{"compound": "CuCdAlTe3", "space_group": "Cm, no. 8", "method": "r2SCAN+rVV10", "K/G": 2.48, "speed of longitudinal sound waves [km/s]": 3.81, "shear sound velocity [km/s]": 1.95, "average sound velocity [km/s]": 2.19, "θD [K]": 211, "glass limit of κ_lat [W/m-K]": 0.45}
{"compound": "VPd15Sn4", "space_group": "P4/mmm, no. 123", "method": "r2SCAN meta-GGA", "remark": "metallic, and in good metals electrons carry most of the heat", "K/G": 2.59, "speed of longitudinal sound waves [km/s]": 4.78, "shear sound velocity [km/s]": 2.41, "average sound velocity [km/s]": 2.71, "θD [K]": 322, "glass limit of κ_lat [W/m-K]": 0.85}
{"compound": "Sr2MgAg3", "space_group": "Cm, no. 8", "method": "r2SCAN meta-GGA", "remark": "metallic, and in good metals electrons carry most of the heat", "K/G": 2.58, "speed of longitudinal sound waves [km/s]": 3.31, "shear sound velocity [km/s]": 1.68, "average sound velocity [km/s]": 1.88, "θD [K]": 187, "glass limit of κ_lat [W/m-K]": 0.42}
{"compound": "BaMg10Al2", "space_group": "Fmmm, no. 69", "method": "r2SCAN meta-GGA", "remark": "metallic, and in good metals electrons carry most of the heat", "K/G": 1.38, "speed of longitudinal sound waves [km/s]": 5.78, "shear sound velocity [km/s]": 3.51, "average sound velocity [km/s]": 3.88, "θD [K]": 401, "glass limit of κ_lat [W/m-K]": 0.86}
{"compound": "LaAl11", "space_group": "I4_1/amd, no. 141", "method": "r2SCAN meta-GGA", "remark": "metallic, and in good metals electrons carry most of the heat", "K/G": 2.85, "speed of longitudinal sound waves [km/s]": 5.98, "shear sound velocity [km/s]": 2.93, "average sound velocity [km/s]": 3.29, "θD [K]": 373, "glass limit of κ_lat [W/m-K]": 0.96}
{"compound": "W3Ni2N", "space_group": "P4_132, no. 213", "method": "r2SCAN meta-GGA", "remark": "metallic, and in good metals electrons carry most of the heat", "K/G": 1.93, "speed of longitudinal sound waves [km/s]": 5.96, "shear sound velocity [km/s]": 3.30, "average sound velocity [km/s]": 3.68, "θD [K]": 477, "glass limit of κ_lat [W/m-K]": 1.3}
{"compound": "CoCN2", "space_group": "P6_3/mmc, no. 194", "method": "r2SCAN meta-GGA", "K/G": 3.16, "speed of longitudinal sound waves [km/s]": 6.61, "shear sound velocity [km/s]": 3.12, "average sound velocity [km/s]": 3.51, "θD [K]": 482, "glass limit of κ_lat [W/m-K]": 1.5}
{"compound": "FePd4PtP", "space_group": "P4/mmm, no. 123", "method": "r2SCAN meta-GGA", "remark": "metallic, and in good metals electrons carry most of the heat", "K/G": 2.66, "speed of longitudinal sound waves [km/s]": 5.07, "shear sound velocity [km/s]": 2.54, "average sound velocity [km/s]": 2.84, "θD [K]": 346, "glass limit of κ_lat [W/m-K]": 0.94}
{"compound": "Ti5WFe4", "space_group": "P4/mmm", "method": "r2SCAN meta-GGA", "remark": "metallic, and in good metals electrons carry most of the heat", "K/G": 2.16, "speed of longitudinal sound waves [km/s]": 6.41, "shear sound velocity [km/s]": 3.43, "average sound velocity [km/s]": 3.83, "θD [K]": 481, "glass limit of κ_lat [W/m-K]": 1.3}
{"compound": "Ba2Ir3", "space_group": "Cmce, no. 64", "method": "r2SCAN meta-GGA", "remark": "metallic, and in good metals electrons carry most of the heat", "K/G": 2.80, "speed of longitudinal sound waves [km/s]": 3.18, "shear sound velocity [km/s]": 1.56, "average sound velocity [km/s]": 1.76, "θD [K]": 179, "glass limit of κ_lat [W/m-K]": 0.41}
{"compound": "AuCu3-type UIn3", "method": "r2SCAN meta-GGA", "remark": "metallic, and in good metals electrons carry most of the heat", "K/G": 1.58, "speed of longitudinal sound waves [km/s]": 3.62, "shear sound velocity [km/s]": 2.12, "average sound velocity [km/s]": 2.35, "θD [K]": 240, "glass limit of κ_lat [W/m-K]": 0.51, "experiment": "Debye temperature = 174 K (AuCu3 type, powder, 0 K, calorimetric, approximate, not corrected for antiferromagnetic contribution, low-temperature specific heat)"}
{"compound": "Na2MgGeO4", "space_group": "Pc, no. 7", "method": "r2SCAN meta-GGA", "K/G": 2.27, "speed of longitudinal sound waves [km/s]": 6.06, "shear sound velocity [km/s]": 3.19, "average sound velocity [km/s]": 3.57, "θD [K]": 448, "glass limit of κ_lat [W/m-K]": 1.2}
{"compound": "Sr4SnTe5", "space_group": "I4, no. 79", "method": "r2SCAN+rVV10", "K/G": 1.63, "speed of longitudinal sound waves [km/s]": 3.59, "shear sound velocity [km/s]": 2.08, "average sound velocity [km/s]": 2.31, "θD [K]": 208, "glass limit of κ_lat [W/m-K]": 0.39}
{"compound": "CaInGa", "space_group": "P-6m2, no. 187", "method": "r2SCAN meta-GGA", "remark": "metallic, and in good metals electrons carry most of the heat", "K/G": 1.23, "speed of longitudinal sound waves [km/s]": 4.47, "shear sound velocity [km/s]": 2.79, "average sound velocity [km/s]": 3.08, "θD [K]": 318, "glass limit of κ_lat [W/m-K]": 0.67}
{"compound": "Cu3GeTe4", "space_group": "I-42m, no. 121", "method": "r2SCAN+rVV10", "remark": "metallic, and in good metals electrons carry most of the heat", "K/G": 2.82, "speed of longitudinal sound waves [km/s]": 3.81, "shear sound velocity [km/s]": 1.87, "average sound velocity [km/s]": 2.10, "θD [K]": 211, "glass limit of κ_lat [W/m-K]": 0.48}
{"compound": "Ti2FeRhSb2", "space_group": "R3m", "method": "r2SCAN meta-GGA", "remark": "metallic, and in good metals electrons carry most of the heat", "K/G": 2.02, "speed of longitudinal sound waves [km/s]": 5.25, "shear sound velocity [km/s]": 2.87, "average sound velocity [km/s]": 3.20, "θD [K]": 361, "glass limit of κ_lat [W/m-K]": 0.88}
{"compound": "Ag2AuSiS4", "space_group": "I-42m, no. 121", "method": "r2SCAN meta-GGA", "remark": "metallic, and in good metals electrons carry most of the heat", "K/G": 4.10, "speed of longitudinal sound waves [km/s]": 4.08, "shear sound velocity [km/s]": 1.75, "average sound velocity [km/s]": 1.98, "θD [K]": 212, "glass limit of κ_lat [W/m-K]": 0.55}
{"compound": "ZrTi2Ge", "space_group": "Cmcm, no. 63", "method": "r2SCAN meta-GGA", "remark": "metallic, and in good metals electrons carry most of the heat", "K/G": 1.74, "speed of longitudinal sound waves [km/s]": 6.11, "shear sound velocity [km/s]": 3.49, "average sound velocity [km/s]": 3.88, "θD [K]": 440, "glass limit of κ_lat [W/m-K]": 1.1}
{"compound": "Hf2ZrNi2Rh2As4", "space_group": "Pm, no. 6", "method": "r2SCAN meta-GGA", "remark": "metallic, and in good metals electrons carry most of the heat", "K/G": 2.46, "speed of longitudinal sound waves [km/s]": 4.94, "shear sound velocity [km/s]": 2.53, "average sound velocity [km/s]": 2.84, "θD [K]": 331, "glass limit of κ_lat [W/m-K]": 0.86}
{"compound": "Sr2Ag2SeSF2", "space_group": "P4mm", "method": "r2SCAN meta-GGA", "K/G": 2.05, "speed of longitudinal sound waves [km/s]": 4.21, "shear sound velocity [km/s]": 2.29, "average sound velocity [km/s]": 2.56, "θD [K]": 283, "glass limit of κ_lat [W/m-K]": 0.68}
{"compound": "V12CrGa3", "space_group": "Pmmm, no. 47", "method": "r2SCAN meta-GGA", "remark": "metallic, and in good metals electrons carry most of the heat", "K/G": 2.17, "speed of longitudinal sound waves [km/s]": 6.40, "shear sound velocity [km/s]": 3.42, "average sound velocity [km/s]": 3.82, "θD [K]": 479, "glass limit of κ_lat [W/m-K]": 1.3}
{"compound": "Pd8Au3", "space_group": "C2/m, no. 12", "method": "r2SCAN meta-GGA", "remark": "metallic, and in good metals electrons carry most of the heat", "K/G": 4.05, "speed of longitudinal sound waves [km/s]": 4.08, "shear sound velocity [km/s]": 1.76, "average sound velocity [km/s]": 1.99, "θD [K]": 237, "glass limit of κ_lat [W/m-K]": 0.68}
{"compound": "Cu4AuGa2", "space_group": "Immm, no. 71", "method": "r2SCAN meta-GGA", "remark": "metallic, and in good metals electrons carry most of the heat", "K/G": 3.06, "speed of longitudinal sound waves [km/s]": 4.29, "shear sound velocity [km/s]": 2.05, "average sound velocity [km/s]": 2.30, "θD [K]": 286, "glass limit of κ_lat [W/m-K]": 0.81}
{"compound": "TaNbCr4", "space_group": "F-43m", "method": "r2SCAN meta-GGA", "remark": "metallic, and in good metals electrons carry most of the heat", "K/G": 3.39, "speed of longitudinal sound waves [km/s]": 6.00, "shear sound velocity [km/s]": 2.76, "average sound velocity [km/s]": 3.11, "θD [K]": 387, "glass limit of κ_lat [W/m-K]": 1.1}